Calculated properties

Within HSE06, Pb substituting for In (site 2 of 7) in In7P6As (R3m) (1 in 21) (remark: doubtful: it includes the strain energy of another functional's geometry) is found to have a substitutional energy of 1.8 eV.

CoTiRhSe4 (Cm) was studied in HSE06, where its maximum local spin moment equals 1.892 μB.